DFT results

Q: What does B2GP-PLYP-D3(BJ)//ωB97X-D3(BJ) give for the gas-phase ion-pair formation e⁻ + SiH(NHtBu) → SiH⁻ + NHtBu⁺ (rearranged) + e⁻ (remark: not checked against measurements)?
A: The E<sub>th</sub> (thermochemical, 0 K) is 8.09 eV.

Task: estimate the r2SCAN-D4//ωB97X-D3(BJ) result for the gas-phase dissociative electron attachment e⁻ + Si(NHMe) → Si⁻ + NHMe (remark: not checked against measurements).
Answer: E<sub>th</sub> (thermochemical, 0 K) 2.52 eV

Q: What does B2GP-PLYP-D3(BJ)//ωB97X-D3(BJ) give for the gas-phase dissociative electron attachment e⁻ + WF3(OH) → WF3 + OH⁻ (remark: not checked against measurements; a ground state's spin is unsure)?
A: The E<sub>th</sub> (thermochemical, 0 K) is 2.92 eV.

Q: What does r2SCAN-D4//ωB97X-D3(BJ) give for the gas-phase dissociative electron attachment e⁻ + Hf(NH2)3(NMe2) → Hf(NH2)3 + NMe2⁻ (remark: not checked against measurements)?
A: The E<sub>th</sub> (thermochemical, 0 K) is 3.38 eV.

Q: What does ωB97M-V//ωB97X-D3(BJ) give for the gas-phase dissociative ionization e⁻ + NbFCl2 → NbCl2 + F⁺ + 2 e⁻ (remark: not checked against measurements)?
A: The E<sub>th</sub> (thermochemical, 0 K) is 23.30 eV.

Task: estimate the B2GP-PLYP-D3(BJ)//ωB97X-D3(BJ) result for dissociative ionization of gas-phase HfCl<sub>2</sub>Br<sub>2</sub> by electron impact to give HfClBr<sub>2</sub>⁺ + Cl + 2e⁻ (remark: not checked against measurements).
Answer: E<sub>th</sub> (thermochemical, 0 K) 12.85 eV

Task: estimate the r2SCAN-D4//ωB97X-D3(BJ) result for RuF₂⁻ formation through loss of neutral CO in DEA to gaseous RuF₂(CO) (remark: not checked against measurements).
Answer: E<sub>th</sub> (thermochemical, 0 K) -0.40 eV

Q: What does ωB97M-V//ωB97X-D3(BJ) give for dissociative electron capture by gaseous Co(CO)<sub>2</sub>(NO)(N<sub>2</sub>) to form the Co(CO)(NO)(N<sub>2</sub>)⁻ anion and neutral CO (remark: not checked against measurements; the double hybrid and the other functionals disagree; spin-contaminated)?
A: The E<sub>th</sub> (thermochemical, 0 K) is -0.04 eV.